Computed values

At the DFT-PBEsol level, the band of the O-H stretch of weakly hydrogen-bonded OH bonded to Hf (one mode per cell) at the reacting site before the step O-Hf(C5H5)(OH)2* + H2O → O-Hf(OH)3* + CpH (earlier: HfCp(NMe2)3 binds at O-H and loses NMe2 as HNMe2, then H2O replaces the grafted group's NMe2 with OH, releasing HNMe2 (twice)) on α-cristobalite SiO$_{2}$(101) slab bearing 4.9 single silanols (≡Si-OH) per square nanometer of surface (1.6 nm² cell) (remark: not checked against measurements; rough, from few k-points) shows an absolute IR intensity A per cell (E ∥ surface, both directions summed) of 460 km/mol.